When Ba4LaNi3O12 in R-3m is calculated with r2SCAN meta-GGA, the mean energy of the filled oxygen p states is -2.01 eV.
When orthorhombic Ni5Ba10O17 in Immm is calculated with r2SCAN meta-GGA, the mean energy of the filled oxygen p states is -2.48 eV.